First-principles data

| crystal | space group | system | method | remark | result |
|---|---|---|---|---|---|
| aniline adsorbed on fluorinated monoclinic HfO2(001), with 7.6 bridging F per nm² | - | coverage 0.95 per nm², intact | HSE06-D3//r2SCAN+rVV10 | not checked against measurements; one of several forms of this termination; the surface is metastable, as it has a lower form | adsorption energy (negative if bound) -1.67 eV |
| TiO2:Sc (rutile, 2 Sc_Ti + 1 V_O in 16 f.u.) | - | lowest arrangement found, stress-free, space group P1, the ideal rutile cell's axes a ≤ b, single domain at 0 K and fixed strain | LDA | the same calculation in r2SCAN+rVV10 missed its lab check; the rutile cell can't hold a distortion that may lower it; a very soft mode makes the permittivity uncertain along one axis; the cell is polar, so this may be a frozen ferroelectric's response; undoped rutile TiO2 comes out much too soft | lowest principal static permittivity 49.1; middle principal static permittivity 87.9; highest principal static permittivity 427 |
| galena (PbS) | - | tin-on-lead substitution, in the growth that favours it most, with chemical potentials relative to the elements of -0.53 eV for Sn and -0.82 eV for Pb | r2SCAN+rVV10 with HSE06 band edges | not checked against measurements | formation energy with Fermi level at valence band top (charge +2) 0.03 eV; formation energy with Fermi level at valence band top (charge +1) 0.49 eV; formation energy with Fermi level at valence band top (charge 0) 0.23 eV; formation energy with Fermi level in mid gap 0.23 eV |
| tetragonal GeO2 | - | hafnium-on-germanium substitution, in its lowest form at each charge | HSE06 | not checked against measurements | lowest principal value of the elastic dipole (positive if it expands the crystal) (charge 0) 10.8 eV; middle principal value of the elastic dipole (positive if it expands the crystal) (charge 0) 18.2 eV; highest principal value of the elastic dipole (positive if it expands the crystal) (charge 0) 22.1 eV |
| a-Si3N4 with 4.3 NH2/nm² and 4.3 NH/nm² | - | reaction Mo(CO)6 → MoC6O6(NH2)* (in which the surface's Si-N bond parts, with what it took from the surface in brackets) at a full inhibitor layer of trichloro(propyl)silane (bound by Si(nPr)Cl3 + H* → SiC3H7Cl2* + HCl; 2.6 per nm²), less one molecule per cell,, 1.16 nm² cell, gas at 10 Pa | transition-state theory on HSE06-D3(BJ)//r2SCAN+rVV10 | not checked against measurements; from a constrained structure, not a true saddle; its edge-sharing tetrahedra may be unusually reactive; one patch of a glass that a learned potential made; the slab has a lower form; with estimated vibrations | log10 of the rate constant of the reaction from the adsorbed state in s⁻¹ (250 °C) -7.4 |
| bixbyite In2O3 | Ia-3 | F on O's site next to Mg on In's site, charge +1, spin 1/2, on the In site with 6 O at a mean 2.18 Å, about C1 symmetry, nucleus: Mg with 5 O at 2.07 to 2.22 Å and 1 F at 2.14 Å, part of the defect, 2.22 Å from the atom with the most spin | r2SCAN on HSE06 geometries | - | quadrupole coupling eQVzz/h of ²⁵Mg 6.51 MHz; net spin on the atom (in its Voronoi cell) -0.004 electrons |
| aqueous reaction of H3PO4 with Zr(OH)3-NH2 (a model cluster for the oxidised surface of zirconium nitride) that breaks the Zr–N bond | - | 3 further explicit waters, etchant at 1 mol/L, a path on which the metal first binds the new group | r2SCAN-D4/SMD//B3LYP-D4 | this method missed its lab check; the change with temperature is unreliable; the metal has fewer neighbors than in many solids, so may react far more easily than its film; the metal may hold too few waters; ωB97M-V's barriers on metals are below measured ones | log10 of the Eyring rate per bond in s⁻¹ (80 °C, 1 mol/L of etchant) 6.3; log10 of the Eyring rate per bond in s⁻¹ (160 °C, 1 mol/L of etchant) 7.4 |
| CaRu2Ge2 | I4/mmm | r2SCAN structure | r2SCAN with spin–orbit coupling + Boltzmann transport with a constant mean free path | not checked against measurements | transverse orbital magnetoresistance Δρ/ρ (averaged over three axes, with field times mean free path at 100 T nm) 1.3 %; transverse orbital magnetoresistance Δρ/ρ (averaged over three axes, with field times mean free path at 1000 T nm) 50 %; longitudinal orbital magnetoresistance Δρ/ρ (averaged over three axes, with field times mean free path at 100 T nm) 0.55 %; longitudinal orbital magnetoresistance Δρ/ρ (averaged over three axes, with field times mean free path at 1000 T nm) 9.9 % |
| amorphous In-Ga oxide (In:Ga = 3:1) | - | O atom (bonded to 4 In at 2.08 to 2.42 Å), defect-free, quenched sample 3 | r2SCAN | such values missed their lab check; a learned potential made the glass | quadrupole coupling C_Q of ¹⁷O -3.23 MHz; field-gradient asymmetry η 0.35 |
| monoclinic ZrO2 | P21/c | interstitial Zr, charge +1, spin 1/2, about C1 symmetry, nucleus: Zr with 7 O at 2.13 to 2.44 Å and 2 Zr at 2.57 to 2.76 Å, part of the defect and with the most spin | PBEsol on HSE06 geometries | hardly checked against measurements for such a metal; much of the isotropic part may be the PAW potential's error; the isotropic part is numerically unsure by about 3 MHz; the orbital term is left out, and may be large; the isotropic part lacks core polarization | isotropic ⁹¹Zr hyperfine coupling a -24.7 MHz |
| reaction CN* → C* + N* on Si-terminated C49-TiSi2(021) (axes a < c < b) | - | - | optB88-vdW//rev-vdW-DF2 | not checked against measurements | reaction energy (each species adsorbed separately) -1.41 eV |
| N on O's site in amorphous InGaZnO4 (cooled at 270 K/ps) | - | at an O site originally bonded to Zn at 2.00 Å, Zn at 2.00 Å, In at 2.09 Å, Ga at 2.26 Å | r2SCAN | a learned potential made the glass; not checked against measurements, and a related check on crystals missed; a single hole may be bound too weakly; one site in one model; includes a lasting rearrangement of the glass | effective correlation energy U 0.20 eV |
| Si3H8* on tetragonal MoSi2(110) (Mo/Si termination) | - | - | rev-vdW-DF2 | this method missed its lab check; an adsorbate has partly split | adsorption energy (negative if bound) -3.24 eV; formation energy (against SiH4(g) and H2(g)) -3.08 eV |
| reaction BCl(NH3)(g) + e⁻ → B(NH3)⁺(g) + Cl⁻(g) + e⁻ | - | - | B2GP-PLYP-D3(BJ)//ωB97X-D3(BJ) | not checked against measurements | thermochemical threshold energy at 0 K 7.24 eV |
| MgCl2(10-14) | - | reaction Mg(DME)* + 2 Cl* → Mg vacancy + MgCl2(DME)(g) (DME = 1,2-dimethoxyethane) at a top Mg atom (originally bonded to 5 Cl), 1.56 nm² cell | RPBE//r2SCAN+rVV10 | not checked against measurements | desorption energy of the etch product 0.97 eV |
| bare, unpassivated (100) TiN | - | C atom (bonded to 3 H and C) of intact adsorbed BuNH2, coverage 0.86 per nm² | r2SCAN ΔSCF on r2SCAN+rVV10 geometries | its lab check passed, but had no case like this; the hole is probably overscreened in this small cell | core-level C 1s binding energy (from the Fermi level, calibrated to one measured line) 286.33 eV |
| zincblende Si0.5Ge0.5 | - | vacancy on the germanium sublattice, an ordered alloy, charge -3, spin 1/2, about C2v symmetry, nucleus: Si with 3 Ge at 2.44 to 2.46 Å, 3.1 Å from the atom with the most spin, mean of 2 alike | DD-PBE0 on HSE06 geometries | a lower, rearranged state exists; the state is in doubt | net spin on the atom (in its Voronoi cell) 0.013 electrons |
| 3R-MoS2 | - | ruthenium at an interstitial site, with the pure elements as reservoirs | r2SCAN+rVV10 with HSE06 band edges | a lower state may be missing; not checked against measurements | formation energy with Fermi level in mid gap 2.40 eV; most stable charge with Fermi level in mid gap 0.00 e |
| Si-H scission by HF2⁻ (aq., Si(GeH3)(SiH3)2-H cluster for SiGe) | - | 3 further explicit waters, etchant at 1 mol/L, direct path with no adduct | B3LYP-D4/C-PCM | this method missed its lab check | Gibbs energy rise at 25 °C (between the two points that set ωB97M-V's barrier) 94.9 kJ/mol |
| silicon vacancy close to the Si(001)/Si3N4 interface | - | 3.8 Å into the Si from interface 2, at a site bonded to 4 Si | r2SCAN | one site in one model; one charge is only metastable; a nearby site is lower; a lower state of another sort isn't counted; includes a wider rearrangement of the stack; not converged with the cell's size; the same calculation in HSE06 missed its lab check | transition level above valence band of Si (+2/+1) -0.38 eV |
| In2O3 (cubic, Ia-3) with a substitutional Ta content of 9.5×10²⁰/cm³ (3.12% of In lattice sites) | - | periodic array of neutral dopants, site beside 6 O, at the undoped r2SCAN lattice, site symmetry 2, no spin-orbit coupling | r2SCAN | not checked against measurements; another form is close in energy, and other methods may prefer it | number of free electrons per dopant 2 |
| clean NiSi(010) (Pnma setting, b the shortest axis) | - | Mg atom (in C5H5Mg; bonded to 5 C, and to 2 Ni of the surface) of reacted MgCp2 (split into C5H5Mg (on Ni) and C5H5 (on Ni and Si)), coverage 0.89 per nm² | r2SCAN+rVV10 | the thin slab distorts; the surface is metastable, as it has a lower form; other products may be lower | shortest bond length Mg-C 2.33 Å; longest bond length Mg-C 2.34 Å; shortest bond length Mg-Ni (to the surface) 2.58 Å; longest bond length Mg-Ni (to the surface) 2.67 Å; height above the adsorbate-free surface's top heavy atom 2.1 Å |
| w-Al0.75Sc0.25N:Y with Y at 8.33% of cation sites | - | (0001) film at +3% biaxial strain, one quasi-random Al32Sc12Y4N48 cell, uniform polarization reversal through the layered hexagonal structure | r2SCAN+rVV10 | - | spontaneous polarization (half the charge switched along c) 87.9 μC/cm²; mean travel of the anions relative to the cations 0.843 Å; effective charge of an anion over its travel -3.12 e |
| gas-phase dissociation Cu(NH2)2⁺ (rearranged) → Cu(NH2)⁺ + NH2 | - | - | ωB97M-V//ωB97X-D3(BJ) | not checked against measurements; the double hybrid and the other functionals disagree | dissociation energy at 0 K 2.91 eV |